[GW (G0W0@LDA)] trigonal hafnium tin sulfide (HfSnS₄) (space group P3̄m1): calculated band gap = 1.84 eV
[revTPSS] tetragonal barium lead titanium sulfide (BaPbTi₂S₆) (space group P4/mmm): calculated band gap = 0.00 eV
[r2SCAN] W2SeTe3 (space group P3m1), -2.4% uniaxial strain along [11-20]: calculated band gap = 0.84 eV
[BLYP] LiNiP (space group P4/nmm): calculated band gap = 0.00 eV